Simulation summary

Q: What does r²SCAN molecular dynamics give for a recoiling Si atom in Si (space group Fd-3m) (bonded to 4 Si, 144-atom cell at 0 K, kicked along [-1 -0.32 -0.49], 54° from pointing at a bonded neighbour, on a line that passes 0.6 Å from the Si atom 4.5 Å ahead)?
A: The peak kinetic energy of the most energetic secondary recoil for a primary recoil of 17.2 eV is 2.9 eV.

Task: estimate the r²SCAN molecular dynamics result for the Hf primary knock-on atom (PKA) in hafnium oxide (HfO2) (monoclinic baddeleyite structure, axes a < b < c, β = 99°, bonded to 7 O, 192-atom cell at 0 K, kicked about 3° off [100], 33° from pointing at a bonded neighbour, on a line that passes 1.1 Å from the O atom 1.7 Å ahead).
Answer: peak kinetic energy of the most energetic secondary recoil for a primary recoil of 11.9 eV 1.0 eV, peak kinetic energy of the most energetic secondary recoil for a primary recoil of 17.2 eV 1.3 eV, peak kinetic energy of the most energetic secondary recoil for a primary recoil of 20.6 eV 1.5 eV, peak kinetic energy of the most energetic secondary recoil for a primary recoil of 24.8 eV 1.6 eV, peak kinetic energy of the most energetic secondary recoil for a primary recoil of 29.7 eV 1.9 eV and peak kinetic energy of the most energetic secondary recoil for a primary recoil of 35.7 eV 2.4 eV